SrZnMnF6 (P312, trigonal) by r2SCAN + SOC → magnetocrystalline anisotropy constant -0.0059 MJ/m³, E_MCA -0.0049 meV per magnetic atom
Mn5Co6Al (Cmmm, orthorhombic) by r2SCAN + SOC → magnetocrystalline anisotropy constant 0.022 MJ/m³, E_MCA 0.0017 meV per magnetic atom
MnSc2S4 (C2/m) by r2SCAN + SOC → magnetocrystalline anisotropy constant 0.058 MJ/m³
Ti4Nb2In (C2/m) by r2SCAN + SOC → magnetocrystalline anisotropy constant 0.0026 MJ/m³, E_MCA 0.0005 meV per magnetic atom
Sc5Co6Al (Cmmm) by r2SCAN + SOC → magnetocrystalline anisotropy constant 0.028 MJ/m³, E_MCA 0.0051 meV per magnetic atom
V2Rh3Pt4 (C2/m) by r2SCAN + SOC → magnetocrystalline anisotropy constant 1.30 MJ/m³, E_MCA 0.52 meV per magnetic atom
Gd2Mn3Sb4S12 (P-1) by r2SCAN + SOC → magnetocrystalline anisotropy constant 0.070 MJ/m³, E_MCA 0.040 meV per magnetic atom
Co2NiPtAl4 (R-3m, rhombohedral) by r2SCAN + SOC → magnetocrystalline anisotropy constant -0.31 MJ/m³, E_MCA -0.098 meV per magnetic atom